Computed values

trigonal ZnHgS2(11-20) (space group No. 156), 3.9-Å-thick slab by DFT-PBEsol → surface energy per unit area 0.23 J m⁻²
orthorhombic InMn2B2 (space group No. 65) by DFT-PBEsol → ΔHf -0.24 eV atom⁻¹
orthorhombic AuCa2N (space group No. 63) by PET-OMAD-S (machine-learned potential) → ΔHf -0.84 eV atom⁻¹
monoclinic MnBa2O3 (space group No. 15), V_Ba^0 defect (site 1 of 2), 24 atoms per supercell, pure elements as reference by DFT-PBE (remark: not the ground state) → ΔEf 2.39 eV
rhombohedral CdIr4(10-11) (space group No. 166), 7.1-Å-thick slab by DFT-r2SCAN → mean distance to the closest neighbouring atom 2.640 angstrom, vertical distance between the film's topmost and bottommost nuclei 6.046 angstrom, separation of the closest pair of atoms 2.585 angstrom
AgAlTe2 (space group R-3m) by DFT-PBEsol → density of states within about 0.4 eV of the Fermi energy 0.322 states/eV per atom
tetragonal PtCo3Ni4 (space group No. 123) by SCAN → density of states within about 0.4 eV of the Fermi energy 0.939 states/eV per atom, near-EF spin polarization -64.46 %, largest on-site spin moment 1.959 μ_B
As, freestanding sheet by DFT-HSE06 → computed maximum gap around the Fermi energy 1.263 eV, computed E_LUMO − E_HOMO 1.263 eV
Zn, (0001)-cut slab, roughly 7 angstroms thick by RPBE → work function φ 4.03 eV
monoclinic InSc4N5 (space group No. 12), C_N defect (next to 2 In and 4 Sc), 1 of 15 replaced by DFT (LDA) → computed maximum gap around the Fermi energy 0.442 eV, computed E_LUMO − E_HOMO 0.000 eV
orthorhombic SnGe (space group No. 51) by DFT-PBEsol → mean atomic volume 28.6 Å³ per atom
hexagonal TiSe(10-10) (space group No. 194), 11.6-Å-thick slab by DFT (LDA) → density of states within about 0.2 eV of the Fermi energy 0.924 states/eV per atom